First-principles data

Cd₂AsI (I4̄2d) by PBEsol -> lowest Γ-point phonon frequency excluding acoustic modes (imaginary reported as negative) 27.88 cm⁻¹